We ran HSE on a (11-20)-oriented surface of intermetallic ZrNiCuAl in P-6m2, No. 187 (thickness t = 10.3 Å) and found that its density of states within about 0.2 eV of the Fermi level is 0.511 states/eV per atom.